Simulation summary

* yttrium ruthenium phosphide YRuP in P-62m, No. 189: r2SCAN spectral position of the reflectivity minimum 530 nm, R at the reflectance dip 43 %
* hafnium titanium niobium carbide HfTiNb2C4 in P2/m, No. 10: r2SCAN spectral position of the reflectivity minimum 640 nm, R at the reflectance dip 31 %
* BiSc5Te4 in Immm: r²SCAN+rVV10 spectral position of the reflectivity minimum 570 nm, R at the reflectance dip 26 %
* L21 MnFe2Si: r2SCAN spectral position of the reflectivity minimum 690 nm, R at the reflectance dip 48 %
* barium platinum copper antimonide Ba2PtCu3Sb4 in P-4m2, No. 115: r2SCAN spectral position of the reflectivity minimum 650 nm, R at the reflectance dip 37 %
* yttrium bismuth telluride Y4BiTe3 in Cmmm, No. 65: r²SCAN+rVV10 spectral position of the reflectivity minimum 690 nm, R at the reflectance dip 17 %
* NiPdS4 in C2/c: r²SCAN+rVV10 spectral position of the reflectivity minimum 550 nm, R at the reflectance dip 30 %
* Mg-Zn-Ga compound Mg2Zn3Ga2 in C2/m, No. 12: r2SCAN spectral position of the reflectivity minimum 650 nm, R at the reflectance dip 67 %
* Cs-Na-Au compound CsNaAu in I4/mmm, No. 139: r2SCAN spectral position of the reflectivity minimum 560 nm, R at the reflectance dip 7 %
* Ta-Cr-Al compound TaCr4Al in F-43m, No. 216: r2SCAN spectral position of the reflectivity minimum 570 nm, R at the reflectance dip 62 %
* Zr-Nb-Al compound ZrNbAl4 in F-43m, No. 216: r2SCAN spectral position of the reflectivity minimum 730 nm, R at the reflectance dip 48 %
* Mg-Ni-Rh-In compound Mg3Ni2RhIn3 in P-62m, No. 189: r2SCAN spectral position of the reflectivity minimum 460 nm, R at the reflectance dip 48 %
* Sr-Mg-Rh-Sn compound Sr2MgRh4Sn3 in P-4m2, No. 115: r2SCAN spectral position of the reflectivity minimum 560 nm, R at the reflectance dip 53 %
* Zr6B2CS3 in C2/m, No. 12: r2SCAN spectral position of the reflectivity minimum 720 nm, R at the reflectance dip 33 %
* Zn5Al7 in Pmm2: r2SCAN spectral position of the reflectivity minimum 650 nm, R at the reflectance dip 78 %
* PTeO5 in Pnma, No. 62: r2SCAN spectral position of the reflectivity minimum 500 nm, R at the reflectance dip 8 %